r2SCAN meta-GGA predicts that CuAu-type LiBi (remark: without LO-TO splitting) has a highest zone-center phonon of 249 cm⁻¹.